DFT results

## pristine α-Al2O3(0001), surface Al atom (bonded to 6 O; 0.6 Å below the adsorbate-free surface's top heavy atom) beside intact adsorbed AlEt3, θ = 0.73 nm⁻²
PBEsol ΔSCF on r2SCAN+rVV10 geometries results
remark: its lab check passed, but had no case like this; at best metastable, as a reacted form is lower
Al 2p3/2 BE shift from the substrate signal: 0.03 eV

## clean (10-10) surface of AlN, surface Al atom (bonded to 3 N, and to Cl of the adsorbate; level with the adsorbate-free surface's top heavy atom) beside reacted SiH2Cl2 (split into ClH2Si (on Al and N) and Cl (on Al)), θ = 1.08 nm⁻²
r2SCAN ΔSCF on r2SCAN+rVV10 geometries results
remark: its lab check passed, but had no case like this; other products may be lower
Al 2p3/2 BE shift from the substrate signal: 1.26 eV
Al 2p3/2 CLS in the initial-state approximation, relative to the substrate peak: 1.08 eV
final-state term of ΔE_B(Al 2p3/2) relative to the substrate peak: 0.18 eV

## pristine Cu(111), Al atom (bonded to 3 F, and to Cu of the surface) of intact adsorbed AlF3, θ = 1.14 nm⁻²
RPBE ΔSCF on r2SCAN+rVV10 geometries results
remark: not checked against measurements
shift in Al 2p3/2 core ionisation energy (binding energy plus adsorbate-free surface work function) relative to aluminum attached to 3 F in AlF3 gas: -5.28 eV

## pristine Ru(0001), Al atom (in C2H6Al; bonded to 2 C, and to 3 Ru of the surface) of the adsorbed product of the step AlMe3 → AlMe2* + Me*, θ = 0.99 nm⁻²
r2SCAN ΔSCF on r2SCAN+rVV10 geometries results
remark: not checked against measurements; the product may have lower forms
core-level Al 2p3/2 binding-energy shift (relative to Al bonded to 3 C in gaseous AlMe3, after adding the adsorbate-free surface's work function): -1.82 eV
initial-state part of the Al 2p3/2 shift (relative to Al bonded to 3 C in gaseous AlMe3, after adding the adsorbate-free surface's work function): 1.45 eV
final-state (screening) part of the Al 2p3/2 shift (relative to Al bonded to 3 C in gaseous AlMe3, after adding the adsorbate-free surface's work function): -3.27 eV